HSE06 on r2SCAN geometries gives an O atom (bonded to 1 In and 2 Ga; 1.59 Å from the defect) at interstitial H (charge -1; as a hydroxyl; nearest metals Ga at 2.5 Å, Ga at 2.5 Å, Ga at 2.5 Å, Ga at 2.6 Å and In at 2.8 Å) in a-InGaO (In:Ga = 1:2) (remark: such values missed their lab check; a learned potential made the glass; metals trap two of the electrons, and in HSE06 such forms are almost never as stable as charge +1; includes a lasting rearrangement of the glass) a ¹⁷O QCC (C_Q) of -4.30 MHz.

r2SCAN gives an O atom (bonded to 1 In and 2 Ga; 3.00 Å from the defect) at interstitial H (charge +1; as a hydroxyl; nearest metals Ga at 2.4 Å, Zn at 2.5 Å, Ga at 3.2 Å, Ga at 3.3 Å and In at 3.4 Å) in amorphous phase of InGaZnO₄ (270 K/ps quench) (remark: such values missed their lab check; a learned potential made the glass) a ¹⁷O QCC (C_Q) of 5.59 MHz and an asymmetry η_Q of the quadrupole coupling tensor of 0.40.